compound, space group, case, theory, remark, result
W₅Ge₄Si₆, #107, "bismuth atom occupying a germanium lattice site (Bi_Ge) (site 3 of 4), 12.5% Bi substitution", MS0, -, density of states within about 0.4 eV of the Fermi level 0.208 states/eV per atom
Y₂RuNiGa₄, #38, "tantalum atom occupying an yttrium lattice site (Ta_Y) (next to 10 Ga and 3 Ni), 1 in every 8 substituted", BEEF-vdW, -, density of states within about 0.4 eV of the Fermi level 0.608 states/eV per atom
Cu₄AgPd₂In₃Sn₂, #8, -, BEEF-vdW, -, density of states within about 0.4 eV of the Fermi level 0.373 states/eV per atom
La₃GaAl₃, #2, -, WC, "doubtful: the cells may differ in a second way, such as a distortion that only some of them made, so their differences needn't come from the stated change", density of states within about 0.4 eV of the Fermi level 0.697 states/eV per atom
Ca₆VO₈, #139, "neutral calcium interstitial (Caᵢ), supercell size: 30 atoms", WC, "doubtful: the average over energy may be far from the value at the Fermi level itself, and can even change the other way", density of states within about 0.4 eV of the Fermi level 0.186 states/eV per atom
Ta₃Mo₅, #107, -, PBEsol, -, density of states within about 0.4 eV of the Fermi level 0.520 states/eV per atom
A15 Mo₃Pt, -, -, r2SCAN, -, density of states within about 0.4 eV of the Fermi level 0.929 states/eV per atom
V5Se4, I4/m, "Li substituting for V (12-fold site), 1 in 15", vdW-DF2, -, density of states within about 0.4 eV of the Fermi level 0.775 states/eV per atom
NbSn₂S₆, -, 2D sheet, vdW-DF3-opt1, -, density of states within about 0.4 eV of the Fermi level 0.283 states/eV per atom
Hf₃Ti₇Ga₃Sb₃, #189, "germanium atom occupying an antimony lattice site (Ge_Sb), 1 in every 6 substituted", r2SCAN, -, density of states within about 0.4 eV of the Fermi level 0.669 states/eV per atom
IrPt₃, #221, "nickel atom occupying an iridium lattice site (Ni_Ir), 1 in every 8 substituted", HISS, -, density of states within about 0.4 eV of the Fermi level 0.939 states/eV per atom
C40 VSi₂, #180, -, SCAN, -, density of states within about 0.4 eV of the Fermi level 0.444 states/eV per atom
Au₅Ag, #123, -, HSE06, -, density of states within about 0.4 eV of the Fermi level 0.242 states/eV per atom
anti-CdI2-type Ti2O, P-3m1, "Gd substituting for Ti, 1 in 18", PBEsol, -, density of states within about 0.4 eV of the Fermi level 0.528 states/eV per atom; spin polarisation near the Fermi level -4.29 %; net spin moment of the cell 6.998 μB; largest spin moment on one atom 6.730 μB
NbSi₃C₄, #6, "phosphorus atom occupying a carbon lattice site (P_C) (site 1 of 8), 1 in every 16 substituted", PBEsol, -, density of states within about 0.4 eV of the Fermi level 0.209 states/eV per atom
Sc₃ZnN₂, #194, -, MS-PBEl, -, density of states within about 0.4 eV of the Fermi level 0.458 states/eV per atom